formula  symmetry  system  method  remark  result
isolated Os adatom on Os(0001)  -  -  r2SCAN+rVV10  this method missed its lab check on metal adatoms  adsorption energy from the free atom (negative if bound) -6.763 eV
clean TiN(100)  -  tricarbonyl(2,3-dimethylbutadiene)ruthenium adsorbed on a full inhibitor layer of acetylacetone (enol) (bound by Hacac → C5H7O2* + ½ H2; 3.4 per nm²), slab cell with a surface area of 1.78 nm²  transition-state theory on optB88-vdW//r2SCAN+rVV10  not checked against measurements; its electronic state is in doubt; with estimated vibrations  log10 of the rate constant of molecular desorption in s⁻¹ (150 °C) 12.1
dissociative (e,2e) reaction of gas-phase SnF2Br2 leading to neutral SnFBr2 and the F⁺ ion  -  -  ωB97M-V//ωB97X-D3(BJ)  not checked against measurements  thermochemical threshold energy at 0 K 21.98 eV
Ru  P6_3/mmc  substitutional Sc solute on the Ru site at the (0001) growth fault (I1)  r²SCAN  not checked against measurements; the reference site may not be converged  segregation energy (on the site nearest the fault plane, negative if bound) -0.381 eV
a-InGaZnO4 (6.9 OH/nm²)  -  surface O atom (bonded to Ga and In, and to Zr of the adsorbate; 0.4 Å below the adsorbate-free surface's top heavy atom) beside reacted Zr(NMe2)4 (turned into C8H25N4Zr (with H from the slab, on Ga and O)), surface concentration Γ = 0.86 nm⁻²  r2SCAN+rVV10  one small patch, and a learned potential made the glass; the surface is metastable, as it has a lower form; other products may be lower  bond length O-Ga 1.93 Å; bond length O-In 2.07 Å; bond length O-Zr (to the adsorbate) 2.16 Å
isolated CO molecule on unsupported graphene with a V6 pore (one hexagon removed) lined by 6 O atoms in place of C  -  physisorbed  r2SCAN+rVV10  -  distance of its centre of mass from the sheet's mid-plane 2.16 Å; lateral distance of its centre of mass from the defect's centre 0.23 Å; angle between the line from the molecule's O to its C and the normal that points away from the sheet 77 degrees; Bader charge of the molecule 0.00 e; shortest distance from the molecule's C to the sheet's O 3.14 Å; shortest distance from the molecule's O to the sheet's O 3.28 Å
isolated neutral Si–Bi diatomic system  -  head-on impact, CM-frame energies, lowest electronic state obtained  scalar-relativistic CCSD(T)  not checked against measurements; lacks spin-orbit coupling, which matters here  distance of closest approach (at 1 eV) 1.883 Å; distance of closest approach (at 3 eV) 1.798 Å; distance of closest approach (at 10 eV) 1.619 Å; distance of closest approach (at 30 eV) 1.382 Å; distance of closest approach (at 100 eV) 1.088 Å
Si(100)-(2×1), with one NH2 and one H on each dimer, and every NH2 on the same side of the row  -  reaction NH2* + aniline → NHPh* + NH3, 1.18 nm² cell  rev-vdW-DF2//r2SCAN+rVV10  r2SCAN+rVV10 missed its lab check on barriers  activation barrier (from the adsorbed state) 1.38 eV; transition-state energy (relative to the separated reactants) 0.74 eV
GaN(0001) with co-adsorbed H on surrounding sites  -  reaction OH* + H* → H2O(g) (recombinative desorption) at two neighbouring top atoms (Ga-OH and Ga-H), θ_H = 0.75 ML, cell area 1.05 nm²  r2SCAN+rVV10  -  zero-point correction to the activation barrier -0.05 eV; zero-point correction to the reaction energy (to the separated products) 0.00 eV
B3 AlP  -  indium at the aluminum position, uncharged defects at 1E20/cm3, 300 K, relaxation-time approx.  r2SCAN + T-matrix and Boltzmann transport  this method missed its lab check  phonon frequency (below which 50% of the heat is carried) 4.0 THz; phonon mean free path (below which 50% of the heat is carried) 76 nm
amorphous In-Ga-Zn oxide (In:Ga:Zn = 1:3:6)  -  In atom (bonded to 5 O; 2.46 Å from the defect) at an O vacancy (charge +2; the missing O was bonded to 1 In, 1 Ga and 1 Zn; nearest metals Ga at 2.3 Å, Zn at 2.4 Å, In at 2.5 Å, Ga at 2.7 Å and Zn at 3.2 Å)  LAK on r2SCAN geometries  such values missed their lab check, which had only other elements; a learned potential made the glass  quadrupole coupling C_Q of ¹¹⁵In -207 MHz
gaseous Rh(CO)(PH3)⁻  -  singlet, anion of: carbonyl(phosphine)rhodium  ωB97X-D3(BJ)  -  Rh-C distance 1.813 Å; Rh-P distance 2.160 Å; C-Rh-P angle 124 degrees